First-principles data

Task: estimate the vdW-DF-cx result for Ba3CoFe2La6 [P-31m, no. 162].
Answer: density of electronic states g(E) within roughly 0.4 eV on either side of the Fermi level 1.170 states/eV per atom

Task: estimate the HSEsol result for PdAgZnAl [P4/nmm].
Answer: density of electronic states g(E) within roughly 0.4 eV on either side of the Fermi level 0.217 states/eV per atom

Task: estimate the DFT-PBEsol result for Fe2GaLa [P63/mmc, no. 194] (no spin).
Answer: density of electronic states g(E) within roughly 0.4 eV on either side of the Fermi level 1.273 states/eV per atom and relative energy vs. the run started from ferromagnetic order 80.67 meV per Fe atom

Q: What does DFT-PBEsol give for CaPbHfNbO6 [P4/nmm]?
A: The density of electronic states g(E) within roughly 0.4 eV on either side of the Fermi level is 0.354 states/eV per atom.

Q: What does r²SCAN-L give for ordered Sr0.5Ca0.5Pd4Sn2 [I422, no. 97] (on the lattice of SrCaNi8Sn4)?
A: The density of electronic states g(E) within roughly 0.4 eV on either side of the Fermi level is 0.363 states/eV per atom.

Q: What does DFT-r2SCAN give for Ir5Mn2Rh5 [Pmmm, no. 47] (+4.5% shear strain between [010] and [100])?
A: The density of electronic states g(E) within roughly 0.4 eV on either side of the Fermi level is 0.956 states/eV per atom, the DOS spin polarization near E_F is 25.50 % and the highest spin moment of any atom is 3.474 Bohr magnetons.

Q: What does DFT-r2SCAN give for Co2HfSc2Zr2 [P1, no. 1] (-2% uniaxial strain along [100])?
A: The density of electronic states g(E) within roughly 0.4 eV on either side of the Fermi level is 1.070 states/eV per atom, the total energy per atom referenced to zero strain is 2.277 meV/atom and the uniaxial stress σ (positive in tension) is -1.953 GPa.

Task: estimate the DFT-PBEsol result for Ti3Mo5 [Pbam].
Answer: density of electronic states g(E) within roughly 0.4 eV on either side of the Fermi level 0.923 states/eV per atom and ΔE relative to Cmmm 47.33 meV/atom

Task: estimate the AM05 result for Ru4Si6Y [I-42m, no. 121] (-4.5% uniaxial strain along [110], other dimensions held).
Answer: density of electronic states g(E) within roughly 0.4 eV on either side of the Fermi level 0.338 states/eV per atom

Task: estimate the LAK result for CrPt9Sc2 [P4/mmm, no. 123].
Answer: density of electronic states g(E) within roughly 0.4 eV on either side of the Fermi level 0.781 states/eV per atom, DOS spin polarization near E_F 24.41 % and highest spin moment of any atom 3.321 Bohr magnetons

Task: estimate the DFT-PBEsol result for Hf4MoSi3 [I4/mcm].
Answer: density of electronic states g(E) within roughly 0.4 eV on either side of the Fermi level 0.545 states/eV per atom

Q: What does DFT-HSE06 give for In3MnNi2 [P4/mmm, no. 123] (at 6 GPa)?
A: The density of electronic states g(E) within roughly 0.4 eV on either side of the Fermi level is 0.293 states/eV per atom and the highest spin moment of any atom is 4.268 Bohr magnetons.